Within r2SCAN+rVV10, the etch step (*Si)(*SiH)SiF2 + F2(g) → (*SiH)SiF3 + *SiF (F2 breaking the Si-Si back bond; once the site has reacted with 1 HF) on Si(110):H (1 H per top Si) (simulation cell of 1.25 nm²) is found to have a product Si–F bond length (shorter of the two newly formed bonds) of 1.58 Å and a newly formed Si-F bond distance in the relaxed product, longer of two of 1.63 Å.